Computed values

| Crystal | System | Method | Remark | Shortest bond from adsorbate Ga to surface Ta [Å] | Shortest bond from adsorbate C to surface Ta [Å] | Shortest bond from adsorbate H to surface Ta [Å] | Largest change in Ga-C bond length on adsorption [Å] | Largest change in C-H bond length on adsorption [Å] |
|---|---|---|---|---|---|---|---|---|
| GaMe3 adsorbed on bare θ-TaN(0001), ending in Ta | adsorbed without dissociation, 1.12/nm² | r2SCAN+rVV10 | the surface is metastable, as it has a lower form; at best metastable, as a reacted form is lower in r2SCAN+rVV10 | 2.74 | 2.38 | 2.08 | 0.191 | 0.072 |